DFT results

harmonic transition-state theory on r²SCAN+rVV10//rev-vdW-DF2 predicts that the reaction Ru(PhEt)(chd)* + O* → Ru(cyclo[CH2CHCHCHCHCH])(PhEt)* + OH* on Ru(10-11) (PhEt: ethylbenzene, chd: 1,3-cyclohexadiene) (remark: the same calculation in rev-vdW-DF2 missed its lab check on barriers; an adsorbate's ring lies on the surface, and has nearly left its metal; a lower path, on which other bonds change too, may exist) has a common logarithm of the rate constant of the back reaction in s⁻¹ per site, at 300 °C and unit coverages of -32.9.